DFT results

Q: What does r2SCAN+rVV10 give for the Cu(001)/NiSi(111) interface?
A: The work of separation is 3.09 J/m², the work of adhesion (at most twice the metal's surface energy) is 3.09 J/m², the contact angle is 58 degrees and the spacing is 1.56 Å.

Task: estimate the r2SCAN with HSE06 band edges result for Ni2Ga3 on 4H-SiC(000-1) (remark: this method failed its lab check).
Answer: electron barrier 1.51 eV and hole barrier 1.63 eV